DFT results

r2SCAN meta-GGA run on InGaZnO₄ in the amorphous state, O atom (bonded to 2 In and 2 Zn; 2.82 Å from the defect) at an O vacancy holding one H (charge +1; as H on metal; the missing O was bonded to 3 In and 1 Ga; nearest metals In at 2.1 Å, In at 2.2 Å, Ga at 2.3 Å, In at 2.3 Å and Ga at 3.3 Å) (remark: not checked against measurements; a learned potential made the glass; without the cell's charged background, about 0.2 eV higher per unit of positive charge; with the core hole its sign may differ) finished: initial-state O 1s binding-energy shift (relative to its element's mean in the defect-free film) = -0.39 eV, initial-state O 1s binding-energy shift (relative to the same atom without the defect) = 0.17 eV